First-principles data

## amorphous hydrogenated silicon carbonitride (a-SiCN:H) containing 21 at.% hydrogen (Si46N32C26H28 model), reaction Si-H + HCl → Si-Cl + H2 of one molecule with one Si-H bond, 3 typical bonds, averaged
rev-vdW-DF2 on r2SCAN+rVV10 geometries results
remark: barely checked against measurements; the glass is a bond-switching model; this glass's gap and easiest reactions may be those of defects; probably about 0.2 eV too low, to judge by coupled cluster on molecules; many such bonds gave no path
energy of the transition state with respect to the separated reactants (free molecule and glass): 1.01 eV
E_TS − E(lowest state of the molecule beside the bond): 0.75 eV

## amorphous In-Ga-Zn-O (In:Ga:Zn = 3:2:1), O atom (bonded to 1 In and 2 Ga; 2.91 Å from the defect) at interstitial H (charge -1; as a hydroxyl; nearest metals In at 2.6 Å, Zn at 2.6 Å, In at 2.7 Å, Ga at 2.8 Å and Ga at 3.0 Å)
HSE06 on r2SCAN geometries results
remark: such values missed their lab check; a learned potential made the glass; it may ionize in a larger cell; metals trap two of the electrons, and in HSE06 such forms are almost never as stable as charge +1
¹⁷O QCC (C_Q): 4.56 MHz